HSE06 hybrid DFT gives Cs2K2OCl2 (I4/mmm) a calculated energy gap of 2.51 eV.